First-principles data

rev-vdW-DF2 predicts that AlF on the mixed aluminum/rhodium-terminated RhAl (110) surface (remark: this method missed its lab check) has an adsorption energy (negative if bound) of -2.89 eV and a formation energy (against Al(s), HF(g) and H2(g)) of -2.84 eV. rev-vdW-DF2 gives CHCHCC on the mixed cobalt/silicon-terminated CoSi2 (110) surface a net Bader charge on the adsorbate of -2.38 e, a work function change on adsorption (one adsorbate per 1.21 nm²) of -0.22 eV and a highest harmonic wavenumber of the adsorbate of 3033 cm-1. r²SCAN on HSE06 geometries gives the Si vacancy in zincblende Si0.5Ge0.5 (an ordered alloy, charge -3, spin 1/2, about C2v symmetry, nucleus: Ge with 4 Si at 2.41 to 2.43 Å, 4.18 Å from the atom with the most spin, mean of 2 alike) a net spin on the atom (in its Voronoi cell) of 0.029 electrons. HSE06 ΔSCF on r²SCAN+rVV10 geometries gives a Br atom (in Br3Si; bonded to Si, and to Al of the surface; one of 3 alike) of reacted SiBr4 (split into Br3Si (on Al and O) and Br (on Al)) on pristine (0001) facet of α-phase Al2O3 (coverage 0.73 per nm²) (remark: its lab check passed, but had no case like this; other products may be lower) a core-level Br 3d5/2 binding energy (from the vacuum level of the adsorbate-free surface, calibrated to one measured line) of 75.15 eV. ωB97X-D3(BJ) gives gaseous Hf(MeCp)(NMe2) (name: (dimethylamido)(methylcyclopentadienyl)hafnium) (remark: a ground state's spin is unsure) a shortest Hf-C distance (center to ligand) of 2.523 Å, a longest Hf-C distance (center to ligand) of 2.557 Å, a Hf-N distance of 2.041 Å and a MeCp-Hf-N angle of 180 degrees. r²SCAN ΔSCF on r²SCAN+rVV10 geometries gives an O atom (bonded to N) of intact adsorbed N2O on (0001) face of ruthenium with 25% of its hcp hollows filled by oxygen in a 2×2 superstructure (coverage 0.99 per nm²) (remark: at best metastable, as a reacted form is lower) a core-level O 1s binding energy (from the Fermi level, calibrated to one measured line) of 533.45 eV. r²SCAN+rVV10 gives Ni_5 cluster on the bare (0001) surface of θ-TaN with Ta as the outermost layer (lowest form found, unreacted with the surface) (remark: this method missed its lab check; the program warned about an electronic state; the slab's magnetism may be an artefact) a binding energy per atom against isolated adatoms (positive if bound) of 0.10 eV, an energy to detach one atom as an isolated adatom of 0.25 eV, an energy per atom relative to the bulk metal of -0.21 eV, a binding energy per atom against free atoms (positive if bound) of 5.06 eV and an energy to split into adsorbed clusters of 3 and 2 atoms of 0.32 eV. DD-PBE0 predicts that an O vacancy in amorphous InGaZnO4 of low density (4.75 g/cm³) (remark: a learned potential made the glass; not checked against measurements) has a standard deviation over sites of the lowest single-hop barrier (charge +2, the vacancy moves) of 0.36 eV.